Calculated properties

compound & method & shortest C–Rh bond length between adsorbate and surface [Å] & carbon–hydrogen bond length in the adsorbate [Å] & largest C-C bond length inside the adsorbate [Å] & carbon–oxygen bond length in the adsorbate [Å] \\
\hline
CHCHCCO* on Rh(100) & rev-vdW-DF2 & 1.99 & 1.10 & 1.47 & 1.22 \\